{"formula": "orthorhombic platinum silicide", "xc": "DFT-LDA", "DOS near EF (about ±0.4 eV) [states/eV per atom]": 0.249}